compound; system; theory; ECN(Al); mean Al bond length [angstrom]; ECN(Sc); mean Sc bond length [angstrom]; ECN(Ca); mean Ca bond length [angstrom]
(Ca, Zr) co-doped layered hexagonal Al0.75Sc0.25N with 2.08% Ca and 2.08% Zr on the cation sites, layers held flat; stress-free, one quasi-random Al34Sc12ZrCaN48 cell; r²SCAN+rVV10; 4.5; 1.972; 4.9; 2.107; 4.9; 2.221